{"compound": "InVC2", "space_group": "P63mc", "method": "PET-OMat-S (machine-learned potential)", "compression modulus [GPa]": 132}
{"compound": "scandium titanium boride (ScTiB₄)", "space_group": "Immm", "method": "DFT-PBE", "mean nearest-neighbour (NN) distance of scandium for a coordination number of 12 [Å]": 2.456}
{"compound": "B₃AlP₂As₂(010)", "space_group": "Cm", "system": "5.1 Å film", "method": "DFT-PBE", "WF [eV]": 5.22}
{"compound": "ordered W₀.₅Mo₀.₅B₂", "space_group": "P-6m2", "system": "substitutional vanadium impurity at the tungsten site, 25% V", "method": "revPBE", "near-Fermi-level density of states (DOS, window half-width ≈ 0.4 eV) [states/eV per atom]": 0.309}
{"compound": "InGaAl2O6", "space_group": "R3", "system": "neutral Ga vacancy, 40-atom cell", "method": "DFT-PBE", "net spin magnetization integrated over the cell [Bohr magnetons]": 2.998, "highest spin magnetic moment among all atomic sites [Bohr magnetons]": 0.368}
{"compound": "CsCl-type RuAl", "system": "neutral ruthenium monovacancy (V_Ru), 32-atom cell, Ru-rich", "method": "DFT-PBE", "E_f [eV]": 1.60}
{"compound": "Bi₃Sb₃Se₄Te₅", "space_group": "P1", "system": "neutral interstitial selenium (Seᵢ), 30-atom cell, from the pure elements", "method": "MS2", "remark": "doubtful: it includes the strain energy of another functional's geometry", "E_f [eV]": 0.62}
{"compound": "L10 MnGa", "space_group": "P4/mmm", "method": "vdW-DF-C09", "near-Fermi-level density of states (DOS, window half-width ≈ 0.4 eV) [states/eV per atom]": 0.531, "spin polarisation near the Fermi level [%]": -29.72, "highest spin magnetic moment among all atomic sites [Bohr magnetons]": 2.474}
{"compound": "SeS₅", "space_group": "P1", "method": "MACE-MPA-0+D3(BJ) (machine-learned potential)", "remark": "doubtful: it relaxed to a cell whose proportions differ from the given one's by over 8%", "volume per atom [A^3/atom]": 27.3}
{"compound": "ordered Ge₀.₁Si₀.₉", "space_group": "Cm", "system": "neutral silicon monovacancy (V_Si) (site 1 of 9), 30-atom cell", "method": "AM05", "remark": "doubtful", "net spin magnetization integrated over the cell [Bohr magnetons]": 0.125, "highest spin magnetic moment among all atomic sites [Bohr magnetons]": 0.017}
{"compound": "GeSi₂N₄(010)", "space_group": "P2₁/m", "system": "4.4 Å film", "method": "DFT-PBEsol", "IP [eV]": 5.95}
{"compound": "ordered Zr₀.₅Ti₀.₅O₂", "space_group": "I4₁md", "method": "DFT-PBEsol", "volume per atom [A^3/atom]": 11.6}